Q: What does RPBE//r²SCAN+rVV10 give for the etch step *Ru + *OH + HBr(g) → *Ru-Br + H2O(g) (HBr turning OH into H2O; once the site has reacted with 1 HBr) on Ru(0001), with a quarter layer of O in hcp hollows (2×2) (1.01 nm² cell) (remark: not checked against measurements; a barrierless path may exist; a higher saddle may lie on the way; a lower path may exist; the reference surface relaxed to a lower form; the saddle covers only a later part of the step; the saddle may be that of another motion)?
A: The activation barrier from the start of the path is 0.02 eV and the energy of the transition state relative to the isolated reactants is -0.77 eV.

Q: What does r²SCAN give for N on O's site in amorphous In-Ga-Zn oxide (In:Ga:Zn = 1:2:1) (at an O site originally bonded to Ga at 1.85 Å, Zn at 1.94 Å, In at 2.27 Å, Fermi level at the conduction band minimum, against ½N2 and ½O2) (remark: a learned potential made the glass; not checked against measurements, and a related check on crystals missed; one site in one model)?
A: The formation energy of the defect in the +1 charge state is 5.73 eV and the formation energy of the defect in the -1 charge state is 4.02 eV.

Task: estimate the r²SCAN+rVV10 result for MeSH adsorbed on α-quartz SiO2(0001) with 9.7 geminal silanols per nm² (coverage 0.70 per nm², intact).
Answer: adsorbate charge state from Bader charge analysis (net charge, electron gain negative) 0.07 e and adsorbate-induced shift of the vacuum level -0.14 eV

Q: What does r²SCAN+rVV10 give for wurtzite AlN with Gd on 16.7% of the cation sites ((0001) film at -2% biaxial strain, one quasi-random Al40Gd8N48 cell)?
A: The mean Bader charge on Al atoms is 2.49 e, the mean Bader charge on Gd atoms is 1.86 e and the mean Bader charge on N atoms is -2.39 e.

Task: estimate the HSE06 result for an interstitial O2 molecule in amorphous In-Ga-Zn oxide (In:Ga:Zn = 1:3:6) (at a site beside a void where it rests at charge 0 as a triplet O2 molecule, with O bonded to no metal, and O bonded to no metal) (remark: a learned potential made the glass; not checked against measurements, and a related check on crystals missed; one site in one model).
Answer: E_CBM - E(1-/0) 1.11 eV

Task: estimate the r²SCAN+rVV10 result for the reaction Al(CH3)3(g) + H* → Al(CH3)2* + CH4(g) (exchange with a surface group; the molecule's C atom bonds to the surface group's H atom, and the rest of the molecule stays on the surface) at a surface P atom on H-covered In0.5Ga0.5P(001)-2×2 (one H on each dimer, 1.28 nm² cell) (remark: one random arrangement of the alloy).
Answer: transition-state interatomic distance of the C–H bond made in the reaction 1.50 Å, TS bond length of the Al–C bond that is cleaved 2.11 Å, TS bond length of the P–H bond that is cleaved 1.67 Å and lower limit of the transition-state imaginary frequency 1006 cm^-1

Q: What does r²SCAN give for polar orthorhombic (Pca21) Hf₀.₅Zr₀.₅O₂ with Sc on 6.25% of the cation sites and compensating vacancies on 1.56% of the O sites ((001) layer strained biaxially by +3%, random alloy modelled by a single Hf₁₅Zr₁₅Sc₂O₆₃ SQS, no domain walls, long axis as 1 and polarization direction as 3, fluorite taken as the nonpolar reference) (remark: not checked against measurements)?
A: The second-order elastic constant C11 is 98 GPa, the second-order elastic constant C22 is 326 GPa, the second-order elastic constant C33 is 328 GPa, the second-order elastic constant C23 is 90 GPa, the second-order elastic constant C13 is 20 GPa and the second-order elastic constant C12 is 3 GPa.

Q: What does CCSD(T) with measured sublimation enthalpies give for the reaction Ir(EtCp)(chd)(g) + 3/16 chd(g) → Ir(s) + cyclo[C(CHCH3)CHCHCHCH](g) + C6H6(g) + 9/8 CH4(g) (chd: 1,3-cyclohexadiene)?
A: The ΔH(298 K) of reaction is -0.14 eV.

Q: What does r²SCAN molecular dynamics give for one impact of a neutral 4 eV Xe atom on bare Pt(111) (incident at 45° from the normal, on a line that passes 1.63 Å from Pt at the top and 1.95 Å from Pt at the top, slab at 0 K) (remark: not checked against measurements; one trajectory, not a mean)?
A: The reflected Xe kinetic energy is 2.38 eV, the E_out/E_in for reflected Xe is 59.4 %, the Xe reflection angle (from the surface normal) is 59 deg and the deflection angle of the reflected Xe from its incoming direction is 76 deg.

Task: estimate the HSE06-D3(BJ)//r²SCAN+rVV10 result for the reaction AsH* → As* + H* (decomposition of an adsorbed fragment; the group's H moves to a surface Si atom that is two bonds from its site) bridging the two atoms of one dimer (Si and Si) on (001)-(2×1) surface of Si, clean away from the reaction site (2.36 nm² surface cell) (remark: not checked against measurements; its electronic state is in doubt; the path was followed in a higher electronic state).
Answer: energy of the products relative to the reactants -0.16 eV

Task: estimate the RPBE result for a Cu-for-Co substitution in cobalt silicide (CoSi) (P2₁3) (remark: not checked against measurements).
Answer: formation energy above that of the most favorable Cu site, at the Co-rich extreme where the formation energy of a native defect falls to zero 1.60 eV, formation energy above that of the most favorable Cu site, at the Si-rich extreme where the formation energy of a native defect falls to zero 0.00 eV and relative formation energy of Cu (most stable site = 0) at chemical potentials midway between the two limits 0.00 eV

Q: What does r²SCAN + spin-orbit coupling + Boltzmann transport with a constant mean free path give for Heusler Ag₂InLi (r²SCAN geometry) (remark: the same calculation in r2SCAN missed its lab check)?
A: The normal Hall coefficient at 295 K (low field, negative for n-type conduction) is 0.648 ×10⁻¹⁰ m³/C.

Q: What does r²SCAN give for the F–O complex (F_C–Oᵢ) in 4H-CSi (4H polytype, charge +1, Cs symmetry, local vibrational mode: the only one, an asymmetric Si-O-Si stretch)?
A: The harm. freq. is 1039 cm^-1 and the harmonic LVM frequency with the defect's ¹⁶O replaced by ¹⁸O is 998 cm^-1.

Q: What does r²SCAN give for an O atom (bonded to 2 Ga and 1 Zn; 2.67 Å from the defect) at interstitial H (charge -1; as a hydroxyl; nearest metals Ga at 2.5 Å, Ga at 2.5 Å, Zn at 2.6 Å, Zn at 2.7 Å and Ga at 3.1 Å) in amorphous gallium-zinc oxide (2:1 Ga:Zn) (remark: such values missed their lab check; a learned potential made the glass; metals trap two of the electrons, and in HSE06 such forms are almost never as stable as charge +1; includes a lasting rearrangement of the glass)?
A: The ¹⁷O QCC (C_Q) is 5.30 MHz and the η (EFG) is 0.39.

Q: What does optB88-vdW//rev-vdW-DF2 give for the reaction SiH2CH3* → CH3* + SiH2* on Co/Si-terminated CoSi2(110) (remark: the same calculation in rev-vdW-DF2 missed its lab check)?
A: The activation barrier relative to the adsorbed reactant is 1.18 eV.

Q: What does r²SCAN+rVV10 give for a surface Hf atom (bonded to 5 O, and to F of the adsorbate; 1.2 Å below the adsorbate-free surface's top heavy atom) beside reacted ClF3 (split into ClF (on O) and 2 × F (on Hf)) on bare m-HfO₂(1̄11) surface (coverage = 0.76/nm2) (remark: other products may be lower)?
A: The shortest Hf–O bond length is 1.96 Å, the longest Hf–O bond is 2.25 Å and the Hf–F bond length to the adsorbate is 2.14 Å.

Task: estimate the detailed balance with unit sticking on r²SCAN+rVV10//rev-vdW-DF2 result for HF on the mixed aluminum/cobalt-terminated CoAl (110) surface (remark: the same calculation in rev-vdW-DF2 missed its lab check on binding energies; the slab's lower magnetic state isn't used).
Answer: log10 of the desorption rate constant in s⁻¹ at 200 °C 11.4, log10 of the desorption rate constant in s⁻¹ at 300 °C 11.7 and log10 of the desorption rate constant in s⁻¹ at 400 °C 12.0

Q: What does LDA give for 2L PtSe₂ with antiparallel AbC-AcB stacking order (vertical pressure P_z = 8 GPa, site labels in bottom-up order, uppercase anions) (remark: not checked against measurements)?
A: The E_VBM − E_vac (top side) is -4.871 eV and the energy of the conduction band bottom with the top-side vacuum level set to zero is -4.644 eV.

Task: estimate the DD-r²SCAN result for a H interstitial defect in β-N₄Si₃ (P6₃/m) (spin-polarized, total moment 0 μB at charge state +1 and 1 μB at charge state 0, not the lowest-energy structure but a metastable one at charge state +1) (remark: one charge is never the lowest (negative U)).
Answer: E(0/1+) - E_VBM 4.02 eV and E_CBM - E(0/1+) 2.94 eV

Task: estimate the ωB97X-D3(BJ) result for the gas-phase proton-transfer reaction TiBr₄ + HCOOH → Ti(HCOO)Br₃ + HBr.
Answer: d(Ti-Br) for the reacting bond of reactant 1 2.30 Å, Mayer bond order of the first reactant's reacting titanium–bromine bond 1.24, atomic charge of Ti in the first reactant from Hirshfeld population analysis 0.30 e, reacting H-O bond distance in reactant 2 0.97 Å and Mayer bond order (MBO) of the reactive H–O bond in the second reactant 0.95

Q: What does ωB97X-D3(BJ) give for the gas-phase proton-transfer reaction SiHCl₃ + CH₃CH(CH₃)OH → SiHCl₂OCH(CH₃)₂ + HCl?
A: The entropy of the singlet transition state relative to the separated reactants at 298 K and 1 bar is -180.8 J/(mol K) and the ZPE contribution to ΔH‡ relative to the separated reactants on the singlet surface is -0.9 kJ mol⁻¹.

Q: What does RPBE give for W_4 on TiN(111) whose next N layer is fully replaced by O (lowest-energy isomer identified, without surface reaction) (remark: the same calculation in r2SCAN+rVV10 missed its lab check; rests on an intact structure that is metastable against reacting with the surface; an idealized termination)?
A: The dissociation energy for loss of one atom as an isolated adatom is 1.97 eV and the energy required to break up into separate 2- and 2-atom clusters on the surface is 3.72 eV.

Task: estimate the PBE0-D3(BJ)/SMD//B3LYP-D4 result for the conversion of NH₃ + Si(OH)₃(OAl(OH)₂(H₂O)) to Si(OH)₄ + Al(OH)₂(NH₂)(H₂O) in water (undissociated solutes at 1 mol L⁻¹ in pure water, no explicit solvent molecules) (remark: checked against only a few measurements).
Answer: Gibbs free energy of reaction at 25 °C -11.0 kJ mol⁻¹

Task: estimate the HSE06 (relaxed in HSE06) result for hydrogen interstitial in a-InGaZnO₄ (simulation cell of 168 atoms, sample ID 6, Fermi level at the conduction band bottom, energies vs. ½H₂) (remark: a learned potential made the glass; not checked against measurements).
Answer: defect formation energy at the lowest-energy site, q = +1 -1.01 eV, formation energy of the charge -1 defect at its most stable site, with only hydrides counted in the -1 state 0.84 eV and minimum E_form over sites (q = -1, hydroxyl next to 2 trapped electrons) 0.52 eV

Task: estimate the PBEsol on HSE06 geometries result for a Sb-for-N substitution in wurtzite GaN (charge +1, spin 1/2, about C1 symmetry, nucleus: Ga with 3 N at 1.89 to 1.91 Å and 1 Sb at 2.48 Å, 2.48 Å from the atom with the most spin) (remark: the isotropic part lacks core polarization).
Answer: A_iso(⁶⁹Ga) -17.4 MHz and axial hyperfine coupling constant b of ⁶⁹Ga (with A∥ = a + 2b) 36.1 MHz

Q: What does r²SCAN give for the Σ25 [001] symmetrical tilt boundary on the (430) plane in face-centred cubic silver (remark: not checked against measurements)?
A: The ideal work of cleavage of the bulk crystal on the GB planes is 2.24 J m⁻².

Q: What does HSE06 give for B27 SiTi (structure optimized with r2SCAN, axes chosen so that a > c > b)?
A: The ρ₀λ product along a (constant mean free path approximation) is 36.0 ×10⁻¹⁶ Ω m², the ρλ along the b axis at constant λ is 32.7 ×10⁻¹⁶ Ω m², the ρλ along the c axis at constant λ is 35.7 ×10⁻¹⁶ Ω m² and the ρλ (constant λ, from direction-averaged σ) is 34.7 ×10⁻¹⁶ Ω m².

Task: estimate the r²SCAN result for zinc oxide (ZnO) (P6₃mc) (WZ, (101̄0)[1̄21̄0] shear loading, other σ_ij = 0) (remark: not checked against measurements).
Answer: shear strain (engineering) at peak stress 24.5 %

Task: estimate the r²SCAN on HSE06 geometries result for Cu on Ti's site in anatase TiO2 (I41/amd) (charge -1, spin 1, about D2d symmetry, nucleus: Cu with 6 O at 1.96 to 1.99 Å, part of the defect and with the most spin) (remark: transition-metal guests' couplings missed their lab check; the orbital term is left out, and may be large).
Answer: ⁶³Cu anisotropic HFCC T with A∥ = A_iso + 2T -3.53 MHz

Task: estimate the r²SCAN+rVV10 result for a C atom (bonded to 2 H, C and S) of intact adsorbed EtSH on bare InP(110) (coverage 0.68 per nm²).
Answer: bonded C–H distance 1.09 Å, bond distance R(C–C) 1.51 Å, bonded C–S distance 1.83 Å and height relative to the topmost heavy atom of the surface before adsorption 2.2 Å

Q: What does RPBE give for the Σ73 (11 -3 4)[11-2] symmetric tilt grain boundary in bcc Ta (remark: the same calculation in r2SCAN missed its lab check; a lower structure may exist; may depend on the cell's size)?
A: The grain boundary energy is 1.256 J m⁻².

Task: estimate the CCSD(T)//ωB97X-D3(BJ) result for gaseous ZrH2F (name: fluorodihydridozirconium) (remark: not checked against measurements; a ground state's spin is unsure).
Answer: adiabatic electron affinity (EA_a) 0.74 eV and vertical detachment energy of the anion 0.84 eV